First-principles data

Crystal & Symmetry & Functional & Result \\
\hline
Ga$_8$CoV & Fd$\bar{3}$m, no. 227 & r2SCAN & atomic volume 17.7 Å3/atom \\
IrSe2 & Pa-3 & PBE & ρ 10.29 g/cc; energy above the convex hull of competing phases 106 meV atom⁻¹; cohesive energy 4.42 eV/atom; DOS at the Fermi level 0.90 per eV per atom \\